Simulation summary

HSE06 run on CsAsF₄ (cesium tetrafluoroarsenate(III)) (C2) finished: calculated E_g = 6.22 eV
PBEsol run on gadolinium ruthenium boride (GdRu₂B₂) (Fddd) finished: volume = 14.1 Å3/atom